Simulation summary

PBEsol gives RbBiSTe (space group R3m) a calculated density of 5.788 g/cm³, an average nearest-neighbor distance of 3.035 Å, a lattice constant a of 4.318 Å, a cell length c of 24.20 Å and an average of the 6 shortest interatomic distances from the Rb site of 3.458 Å. Measurements on YSi (Cmcm) find a band gap of 0 eV (metallic, no gap). GAM predicts that yttrium monosilicide (space group P2₁/m) has a calculated band-gap energy of 0.0 eV. PBEsol predicts that Sn₃SiGe₄ (space group Cm) (at p = 1 GPa) has a lowest optical phonon frequency at Γ (imaginary shown as negative) of 27.99 1/cm. PET-OMat-S (machine-learned potential) predicts that Ru₂Ir₂Co (space group Immm) has an enthalpy of formation of 0.0 eV/atom. r²SCAN gives Zn₄S₂SeTe (space group P4̄m2) a conduction-band effective mass of 0.16 m₀. LDA gives CdI2-type tin diselenide (+0.75% [11̄00] uniaxial strain) an E_strain of 0.378 meV atom⁻¹ and a σ_uniaxial (tensile > 0) of 0.638 GPa. r2SCAN+rVV10 gives Sr₂TaO₄ (space group I4/mmm) (at p = 2 GPa) a volume per atom of 14 Å^3/atom. HSE06 predicts that BaAu₂PbTe₄ (space group I222) has a volume per atom of 36 Å^3/atom.